First-principles data

transition-state theory on HSE06-D3(BJ)//r²SCAN+rVV10 run on a-MoO3 with 4.1 OH/nm² (Mo native oxide model), bis(ethylcyclopentadienyl)ruthenium adsorbed on a full inhibitor layer of ethanol (bound by EtOH + OH* → C2H5O* + H2O; 3.4 per nm²), less one molecule per cell,, 1.46 nm² cell, gas at 10 Pa (remark: not checked against measurements; one patch of a glass that a learned potential made; the adsorbed precursor is ionized, so this holds only at about one per cell; with estimated vibrations) finished: log10 of the equilibrium fractional coverage by the intact molecule, ignoring reactions (250 °C) = -2.8
transition-state theory on optB88-vdW//r²SCAN+rVV10 run on bare W(110), tetrakis(dimethylamido)hafnium adsorbed on a full inhibitor layer of aniline (bound by aniline → C6H6N* + ½ H2; 2.7 per nm²), less one molecule per cell,, 1.48 nm² cell, gas at 10 Pa (remark: not checked against measurements; with estimated vibrations) finished: log10 of the equilibrium fractional coverage by the intact molecule, ignoring reactions (250 °C) = -4.8
transition-state theory on optB88-vdW//r²SCAN+rVV10 run on Cl- and NH-capped β-Si3N4(0001) (6.0 and 6.0 sites/nm², respectively), tetrakis(dimethylamido)hafnium adsorbed, 1.50 nm² cell, gas at 10 Pa (remark: not checked against measurements) finished: log10 of the equilibrium fractional coverage by the intact molecule, ignoring reactions (250 °C) = -8.5
transition-state theory on optB88-vdW//r²SCAN+rVV10 run on bare (110) face of molybdenum, H2 adsorbed on a full inhibitor layer of pyridine (bound by pyridine → C5H4N* + ½ H2; 4.6 per nm²), 1.54 nm² cell, gas at 10 Pa (remark: r2SCAN+rVV10 missed its lab check on layers' densities and losses) finished: log10 of the equilibrium fractional coverage by the intact molecule, ignoring reactions (250 °C) = -7.4
transition-state theory on r²SCAN+rVV10 run on surface-hydroxylated (-111)-oriented monoclinic HfO2 carrying 2.3 terminally bound and 2.3 bridged OH per nm², bis(ethylcyclopentadienyl)ruthenium adsorbed on a full inhibitor layer of (dimethylamino)trimethylsilane (bound by SiMe3(NMe2) + H* → SiC3H9* + C2H7N; 3.1 per nm²), 1.31 nm² cell, gas at 10 Pa (remark: not checked against measurements; crowded by its periodic images; with estimated vibrations) finished: log10 of the equilibrium fractional coverage by the intact molecule, ignoring reactions (250 °C) = -8.9
transition-state theory on rev-vdW-DF2//r²SCAN+rVV10 run on bare TiN(100) slab, bis(ethylcyclopentadienyl)ruthenium adsorbed on a full inhibitor layer of 2,2,6,6-tetramethyl-3,5-heptanedione (enol) (bound by Hthd → C11H19O2* + ½ H2; 1.7 per nm²), less one molecule per cell,, 1.78 nm² cell, gas at 10 Pa (remark: not checked against measurements; with estimated vibrations) finished: log10 of the equilibrium fractional coverage by the intact molecule, ignoring reactions (250 °C) = -3.9
transition-state theory on optB88-vdW//r²SCAN+rVV10 run on amorphous SiO2 with 4.1 OH per nm², MoCl5 adsorbed on a full inhibitor layer of (dimethylamino)dimethyl(octyl)silane (bound by SiMe2(nOct)(NMe2) + H* → SiC10H23* + C2H7N; 2.8 per nm²), 1.45 nm² cell, gas at 10 Pa (remark: not checked against measurements; one patch of a glass that a learned potential made; the slab has a lower form; with estimated vibrations) finished: log10 of the equilibrium fractional coverage by the intact molecule, ignoring reactions (400 °C) = -5.0
transition-state theory on r²SCAN+rVV10 run on bare (111) face of copper, tricarbonyl(trimethylenemethane)ruthenium adsorbed on a full inhibitor layer of pivalic acid (bound by tBuCOOH → C5H9O2* + ½ H2; 3.4 per nm²), less one molecule per cell,, 1.48 nm² cell, gas at 10 Pa (remark: not checked against measurements; the inhibitors move aside, over an unknown barrier; with estimated vibrations) finished: log10 of the equilibrium fractional coverage by the intact molecule, ignoring reactions (250 °C) = -2.7
transition-state theory on optB88-vdW//r²SCAN+rVV10 run on amorphous WO3 with 4.1 OH per nm² (a model of tungsten's native oxide), carrying the product of O-H* + Ru(EtCp)(NC4H4) → O-Ru(EtCp)* + pyrrole, H2 adsorbed, 1.46 nm² cell, gas at 10 Pa (remark: not checked against measurements; includes a rearrangement of the surface; one patch of a glass that a learned potential made; the reference surface relaxed to a lower form) finished: log10 of the equilibrium fractional coverage by the intact molecule, ignoring reactions (250 °C) = -7.2
transition-state theory on ωB97M-V//r²SCAN+rVV10 run on a-Al2O3 with 7.2 F/nm², tricarbonyl(trimethylenemethane)ruthenium adsorbed on a full inhibitor layer of aniline (bound by aniline → aniline*; 0.9 per nm²), 1.11 nm² cell, gas at 10 Pa (remark: not checked against measurements; one patch of a glass that a learned potential made; the slab has a lower form; with estimated vibrations) finished: log10 of the equilibrium fractional coverage by the intact molecule, ignoring reactions (250 °C) = -7.3
transition-state theory on rev-vdW-DF2//r²SCAN+rVV10 run on hydroxylated m-ZrO2(-111) surface (4.5 bridging OH/nm²), (1,3-cyclohexadiene)(p-cymene)ruthenium adsorbed, 1.33 nm² cell, gas at 10 Pa (remark: not checked against measurements) finished: log10 of the equilibrium fractional coverage by the intact molecule, ignoring reactions (250 °C) = -6.6
transition-state theory on r²SCAN+rVV10 run on model Ru native oxide: disordered RuO2 overlayer on Ru(0001), 3.8 OH per nm², bis(cyclopentadienyl)ruthenium adsorbed, 1.57 nm² cell, gas at 10 Pa (remark: not checked against measurements; one patch of a glass that a learned potential made) finished: log10 of the equilibrium fractional coverage by the intact molecule, ignoring reactions (250 °C) = -2.9
transition-state theory on optB88-vdW//r²SCAN+rVV10 run on bare (0001) face of ruthenium, TiBr4 adsorbed on a full inhibitor layer of (dimethylamino)trimethylsilane (bound by SiMe3(NMe2) → SiC5H14N* + ½ H2; 1.9 per nm²), 1.57 nm² cell, gas at 10 Pa (remark: not checked against measurements; it binds more strongly between the inhibitors; the adsorbed precursor is ionized, so this holds only at about one per cell; with estimated vibrations) finished: log10 of the equilibrium fractional coverage by the intact molecule, ignoring reactions (400 °C) = -7.2
transition-state theory on r²SCAN+rVV10 run on bare (0001) face of cobalt, MoCl5 adsorbed on a full inhibitor layer of trimethoxy(propyl)silane (bound by Si(nPr)(OMe)3 → SiC6H15O3* + ½ H2; 1.4 per nm²), 1.47 nm² cell, gas at 10 Pa (remark: not checked against measurements; with estimated vibrations) finished: log10 of the equilibrium fractional coverage by the intact molecule, ignoring reactions (400 °C) = 0.0
transition-state theory on r²SCAN+rVV10 run on bare Rh(111), tricarbonyl(trimethylenemethane)ruthenium adsorbed, 0.99 nm² cell, gas at 10 Pa (remark: r2SCAN+rVV10's magnetism here may be an artefact) finished: log10 of the equilibrium fractional coverage by the intact molecule, ignoring reactions (250 °C) = 0.0
transition-state theory on optB88-vdW//r²SCAN+rVV10 run on bare cubic TaN(100), distorted, MoO2Cl2 adsorbed on a full inhibitor layer of (dimethylamino)trimethylsilane (bound by SiMe3(NMe2) → SiC5H14N* + ½ H2; 1.9 per nm²), less one molecule per cell,, 1.54 nm² cell, gas at 10 Pa (remark: not checked against measurements; a better pose may have been missed; its electronic state is in doubt; the ideal slab's distortion is peculiar to this cell; with estimated vibrations) finished: log10 of the equilibrium fractional coverage by the intact molecule, ignoring reactions (400 °C) = 0.0